Calculated properties

According to PBE, Ca3MgF8 in Immm has a Γ-point frequency of the computational cell's topmost phonon branch of 445.4 cm^-1 and an energy relative to the composition-weighted average of MgF2 and CaF2 in their P42/mnm forms of 21.41 meV/atom.
According to rigid-ion Morse (force field), ordered Ba0.25Sr0.75O in Pm-3m has a Γ-point frequency of the computational cell's topmost phonon branch of 443.4 cm^-1 and an energy relative to the composition-weighted average of BaO and SrO in their Fm-3m forms of 31.22 meV/atom.
According to PBEsol, ordered NaBr0.75Cl0.25 in Pm-3m (remark: doubtful) has a Γ-point frequency of the computational cell's topmost phonon branch of 164.8 cm^-1.
According to MACE-MPA-0+D3(BJ) (machine-learned potential), HfZr2TiS4O4 in C2 has a Γ-point frequency of the computational cell's topmost phonon branch of 758.2 cm^-1.
According to SevenNet-0 (machine-learned potential), ordered K0.5Na1.5Se in C2/m has a Γ-point frequency of the computational cell's topmost phonon branch of 216.2 cm^-1.
According to PET-OMAD-S (machine-learned potential), Si4SnGe3 in P-43m has a Γ-point frequency of the computational cell's topmost phonon branch of 392.0 cm^-1 and an energy relative to the composition-weighted average of SiGe and SiSn in their F-43m forms of 23.62 meV/atom.
According to PBEsol, Al3InAsP3 in Cm has a Γ-point frequency of the computational cell's topmost phonon branch of 435.2 cm^-1 and an energy relative to the composition-weighted average of InAl3P4 and InAl3As4 in their I-42m forms of 3.010 meV/atom.
At the PBE level, GaAlIn6As4Sb4 in Pm (remark: doubtful: a reported test of magnetic order or of stability may not show what is said of it) shows a Γ-point frequency of the computational cell's topmost phonon branch of 329.7 cm^-1.
At the PET-OMat-S (machine-learned potential) level, a two-dimensional crystal of aluminum nitride shows a Γ-point frequency of the computational cell's topmost phonon branch of 863.5 cm^-1.
At the PBE level, Ag3CuNi2 in Amm2 shows a Γ-point frequency of the computational cell's topmost phonon branch of 213.9 cm^-1.
According to PBEsol, TiZrSr2O6 in I4/m has a Γ-point frequency of the computational cell's topmost phonon branch of 807.0 cm^-1.
According to PET-OMat-S (machine-learned potential), YAl2N3 in Pmmm has a Γ-point frequency of the computational cell's topmost phonon branch of 730.2 cm^-1.
At the revPBE level, ordered HgSe0.25S0.75 in P-43m shows a Γ-point frequency of the computational cell's topmost phonon branch of 247.9 cm^-1 and an energy relative to the composition-weighted average of HgS and HgSe in their F-43m forms of 3.916 meV/atom.
According to PBE, SnPb3SeS3 in Pm-3m has a Γ-point frequency of the computational cell's topmost phonon branch of 110.3 cm^-1.
According to PET-OMAD-S (machine-learned potential), gallium antimonide has a Γ-point frequency of the computational cell's topmost phonon branch of 214.3 cm^-1.
At the SevenNet-0 (machine-learned potential) level, HgPdCs2I6 in I4/mmm shows a Γ-point frequency of the computational cell's topmost phonon branch of 169.4 cm^-1.
According to MACE-MPA-0 (machine-learned potential), Zn2TiTa3Si2 in Fmm2 has a Γ-point frequency of the computational cell's topmost phonon branch of 276.8 cm^-1.
According to r2SCAN, germanium has a Γ-point frequency of the computational cell's topmost phonon branch of 295.9 cm^-1.
According to r2SCAN, Ba3NP in Pm-3m has a Γ-point frequency of the computational cell's topmost phonon branch of 382.0 cm^-1.
According to PBE, magnesium hafnate in R3c has a Γ-point frequency of the computational cell's topmost phonon branch of 742.8 cm^-1.
At the SevenNet-0 (machine-learned potential) level, Zr2Sr3BaO8 in Amm2 shows a Γ-point frequency of the computational cell's topmost phonon branch of 803.0 cm^-1.
According to PET-OMat-S (machine-learned potential), Li2NaS3 in Amm2 has a Γ-point frequency of the computational cell's topmost phonon branch of 474.7 cm^-1.
At the PET-OMat-S (machine-learned potential) level, NbVTa2O10 in Amm2 shows a Γ-point frequency of the computational cell's topmost phonon branch of 976.9 cm^-1.
At the PBEsol level, TiZr2HfO8 in I-42m shows a Γ-point frequency of the computational cell's topmost phonon branch of 733.7 cm^-1 and an energy relative to the composition-weighted average of Zr3TiO8 and Hf3TiO8 in their I-42m forms of -0.379 meV/atom.
At the PET-OMat-S (machine-learned potential) level, CoScSi in Fmmm shows a Γ-point frequency of the computational cell's topmost phonon branch of 356.2 cm^-1.
According to r2SCAN, rock-salt lithium chloride (remark: doubtful: the result may have an error that comes from the set-up or the analysis) has a Γ-point frequency of the computational cell's topmost phonon branch of 285.0 cm^-1.
At the MACE-MPA-0 (machine-learned potential) level, GaIn2AlTe2Se2 in C2 shows a Γ-point frequency of the computational cell's topmost phonon branch of 212.1 cm^-1.
According to SevenNet-0 (machine-learned potential), In3Ti in Imm2 has a Γ-point frequency of the computational cell's topmost phonon branch of 167.8 cm^-1 and an enthalpy of mixing ΔH_mix with respect to pure P63/mmc titanium and P63/mmc indium of -80.25 meV/atom.
At the PBE level, ordered AlAs0.75P0.25 in P-43m shows a Γ-point frequency of the computational cell's topmost phonon branch of 390.8 cm^-1 and an energy relative to the composition-weighted average of AlP and AlAs in their F-43m forms of 6.084 meV/atom.
According to PBEsol, La4S3OTe2 in C222 has a Γ-point frequency of the computational cell's topmost phonon branch of 371.7 cm^-1.
According to optB88-vdW, Ga2SbP in P-4m2 has a Γ-point frequency of the computational cell's topmost phonon branch of 313.7 cm^-1 and an energy relative to the composition-weighted average of GaSb and GaP in their F-43m forms of 69.77 meV/atom.
According to PET-MAD-S 1.6 (machine-learned potential), zinc-blende InAs in F-43m has a Γ-point frequency of the computational cell's topmost phonon branch of 207.3 cm^-1.